Calculated properties

| compound | system | functional | remark | result |
|---|---|---|---|---|
| dissociation of adsorbed CH4 into adsorbed CH3 and H on Ru(10-11) | - | rev-vdW-DF2 | this method missed its lab check | activation barrier from the adsorbed reactant 0.56 eV; energy of the transition state relative to the gas-phase reactant 0.38 eV |
| dissociation of adsorbed SiH3N(CH3)2 into SiH2N(CH3)2* and H* on Si-terminated t-MoSi2(112) (tetragonal) | - | RPBE//rev-vdW-DF2 | the saddle has no imaginary mode on a rigid slab | activation barrier from the adsorbed reactant 0.45 eV; energy of the transition state relative to the gas-phase reactant 0.22 eV |
| the reaction RuH2(PF3)4* → RuH(PF3)4* + H* on Ru/Si-terminated CsCl-type RuSi(110) | - | optB88-vdW//rev-vdW-DF2 | the same calculation in rev-vdW-DF2 missed its lab check | activation barrier from the adsorbed reactant 0.28 eV; energy of the transition state relative to the gas-phase reactant -0.69 eV |
| dissociation of adsorbed C2H6 into 2 adsorbed CH3 on Ir(111) | - | RPBE//rev-vdW-DF2 | only an estimate, as no saddle converged; the reactant is unbound in this method, so this means little | activation barrier from the adsorbed reactant 2.15 eV |
| cleavage of Al(C2H5)3Cl* into Al(C2H5)2Cl* and C2H5* on γ-TiAl(110) terminated by Al | - | r2SCAN+rVV10//rev-vdW-DF2 | the same calculation in rev-vdW-DF2 missed its lab check; only an estimate, as no saddle converged; the slab's lower magnetic state isn't used | activation barrier from the adsorbed reactant 0.52 eV |
| elementary step CH3NH2* + * → CH2NH2* + H* on Mo3Si(110) with Si termination | - | r2SCAN+rVV10//rev-vdW-DF2 | the same calculation in rev-vdW-DF2 missed its lab check | activation barrier from the adsorbed reactant 1.55 eV; energy of the transition state relative to the gas-phase reactant 0.18 eV |
| the reaction CH3CH* → CH3C* + H* on Al/Co-terminated CoAl(110) | - | optB88-vdW//rev-vdW-DF2 | the same calculation in rev-vdW-DF2 missed its lab check | activation barrier from the adsorbed reactant 0.01 eV |
| dissociation of adsorbed HCHO into adsorbed CH2 and O on W(110) | - | optB88-vdW//rev-vdW-DF2 | the same calculation in rev-vdW-DF2 missed its lab check | activation barrier from the adsorbed reactant 0.29 eV; energy of the transition state relative to the gas-phase reactant -2.09 eV |
| Al(CH3O)(CH3)(a) → Al(CH3)(a) + CH3O(a) at the Al-terminated Al3Ta(110) surface | - | r2SCAN+rVV10//rev-vdW-DF2 | the same calculation in rev-vdW-DF2 missed its lab check | activation barrier from the adsorbed reactant 0.84 eV |
| the reaction Al(N(CH3)2)Cl2* → Al(N(CH3)2)Cl* + Cl* on Al/Rh-terminated RhAl(110) | - | rev-vdW-DF2 | this method missed its lab check | activation barrier from the adsorbed reactant 0.14 eV; energy of the transition state relative to the gas-phase reactant -2.24 eV |
| the reaction CH3O* → CH3* + O* on Rh(211) | - | optB88-vdW//rev-vdW-DF2 | the same calculation in rev-vdW-DF2 missed its lab check | activation barrier from the adsorbed reactant 1.48 eV |
| scission of surface-bound CHC into surface-bound CH and a carbon adatom on the Al/Ir termination of IrAl(110) | - | optB88-vdW//rev-vdW-DF2 | the same calculation in rev-vdW-DF2 missed its lab check | activation barrier from the adsorbed reactant 2.09 eV |
| reaction TiBr4* → TiBr3* + Br* on Si-terminated C54-TiSi2(111) precovered with 8.8 Br per nm² | lateral cell area: 1.36 nm² | RPBE//rev-vdW-DF2 | the surface itself rearranges; it may split as it lands; the layer has a lower arrangement that the search missed; the barrier may be too high, as the path starts above the reactants' lowest state; the layer rearranges into a higher form than its reference, and a lower one may exist; the search may have missed a lower arrangement of the layer; may include a further rebuilding of the surface; the layer is metastable; DFT didn't follow the whole path; the reactant is unbound in this method, so this means little | activation barrier from the adsorbed reactant 3.85 eV |
| dissociation of CH3N* into CH2N* and H* on the Si-terminated TiSi(210) surface (lattice parameters b < c < a) | - | r2SCAN+rVV10//rev-vdW-DF2 | the same calculation in rev-vdW-DF2 missed its lab check | activation barrier from the adsorbed reactant 0.83 eV |
| dissociation of adsorbed AlHCl2 into adsorbed AlCl2 and H on Mo(110) | - | optB88-vdW//rev-vdW-DF2 | the same calculation in rev-vdW-DF2 missed its lab check | activation barrier from the adsorbed reactant 0.12 eV; energy of the transition state relative to the gas-phase reactant -2.42 eV |
| NH2(ads) → NH(ads) + H(ads) on Si-terminated IrSi(011) (axes b < a < c) | - | r2SCAN+rVV10//rev-vdW-DF2 | the same calculation in rev-vdW-DF2 missed its lab check | activation barrier from the adsorbed reactant 1.64 eV |
| Mo(NH)Br2* → MoNBr2* + H* on the Mo/N-terminated β-Mo2N(001) surface | - | rev-vdW-DF2 | this method missed its lab check; a lower path, on which other bonds change too, may exist | activation barrier from the adsorbed reactant 1.19 eV |
| reaction Cu(acac)* → Cu* + acac* on Al-terminated θ-CuAl2(001) | acac: acetylacetonate | optB88-vdW//rev-vdW-DF2 | the same calculation in rev-vdW-DF2 missed its lab check; the surface itself rearranges; the saddle has no imaginary mode on a rigid slab | activation barrier from the adsorbed reactant 0.32 eV |
| Al(C2H5)3Cl(a) → Al(C2H5)2Cl(a) + C2H5(a) at the Al-terminated Al3Ti(110) surface | - | RPBE//rev-vdW-DF2 | an earlier saddle may be higher; only an estimate, as no saddle converged; further bonds break past the saddle | activation barrier from the adsorbed reactant 0.39 eV |
| CH2C(C)CH2(a) → CH2CC(a) + CH2(a) at the Al-terminated RuAl(100) surface | - | optB88-vdW//rev-vdW-DF2 | the same calculation in rev-vdW-DF2 missed its lab check | activation barrier from the adsorbed reactant 2.24 eV |
| reaction Ni(CH2CHCH2)(Cp)* → Ni(CH2CHCH)(Cp)* + H* on Ni(111) | - | RPBE//rev-vdW-DF2 | the barrier may be too low, as DFT didn't follow the whole path; the reactant is unbound in this method, so this means little | activation barrier from the adsorbed reactant 0.40 eV |
| bond scission in adsorbed AlH(N(CH3)3) giving the adsorbates Al(N(CH3)3) and H on Al3Sc(111) with mixed Al/Sc termination | - | r2SCAN+rVV10//rev-vdW-DF2 | the same calculation in rev-vdW-DF2 missed its lab check | activation barrier from the adsorbed reactant 0.19 eV |
| reaction NH3* → NH2* + H* on Si-terminated ZrSi2(021) (axes c < a < b) | - | r2SCAN+rVV10//rev-vdW-DF2 | the same calculation in rev-vdW-DF2 missed its lab check | activation barrier from the adsorbed reactant 0.85 eV; energy of the transition state relative to the gas-phase reactant -0.18 eV |
| reaction C2H2* → 2 CH* on Ni/Si-terminated NiSi(010) (axes b < a < c) | - | r2SCAN+rVV10//rev-vdW-DF2 | the same calculation in rev-vdW-DF2 missed its lab check; the barrier may be too low, as DFT didn't follow the whole path | activation barrier from the adsorbed reactant 1.21 eV; energy of the transition state relative to the gas-phase reactant -1.90 eV |
| reaction Al(C2H5)3* → Al(C2H5)2* + C2H5* on Al/Ni-terminated NiAl(110) precovered with 1.8 (Cp) per nm² | lateral cell area: 1.64 nm² | r2SCAN+rVV10//rev-vdW-DF2 | the same calculation in rev-vdW-DF2 missed its lab check on clean surfaces' barriers; only an estimate, as no saddle converged | activation barrier from the adsorbed reactant 0.38 eV; energy of the transition state relative to the gas-phase reactant -0.96 eV |
| the reaction SiH3I* → SiH2I* + H* on Si-terminated tetragonal WSi2(112) | - | optB88-vdW//rev-vdW-DF2 | the same calculation in rev-vdW-DF2 missed its lab check; DFT didn't follow the whole path | activation barrier from the adsorbed reactant 0.33 eV; energy of the transition state relative to the gas-phase reactant -0.22 eV |
| reaction SiH3SiHSiH3* → SiH3SiH* + SiH3* on Si-terminated PtSi(011) (axes b < a < c) | - | optB88-vdW//rev-vdW-DF2 | the same calculation in rev-vdW-DF2 missed its lab check; an earlier saddle may be higher | activation barrier from the adsorbed reactant 0.77 eV |
| decomposition CH2NH* → CH2N* + H* over Ni-terminated δ-Ni2Si(100), indexed with b < a < c | - | rev-vdW-DF2 | this method missed its lab check | activation barrier from the adsorbed reactant 1.28 eV; energy of the transition state relative to the gas-phase reactant -0.28 eV |
| surface reaction CH3CHCHC_ads → CH3CCHC_ads + H_ads on CoSi(100), Co/Si termination | - | r2SCAN+rVV10//rev-vdW-DF2 | the same calculation in rev-vdW-DF2 missed its lab check; the slab's lower magnetic state isn't used | activation barrier from the adsorbed reactant 0.73 eV |
| dissociation of adsorbed OC(O)C(O)O into adsorbed OC(O)CO and O on Cu(111) | - | r2SCAN+rVV10//rev-vdW-DF2 | the same calculation in rev-vdW-DF2 missed its lab check | activation barrier from the adsorbed reactant 1.27 eV |
| SiBrN(CH3)2(a) → N(CH3)2(a) + SiBr(a) at the Si-terminated NbSi2(10-12) surface | - | rev-vdW-DF2 | this method missed its lab check | activation barrier from the adsorbed reactant 0.41 eV |
| surface reaction SiClF* → SiCl* + F* on the Si-terminated MnP-type RhSi(011) surface (axes b < a < c) | - | RPBE//rev-vdW-DF2 | - | activation barrier from the adsorbed reactant 0.45 eV |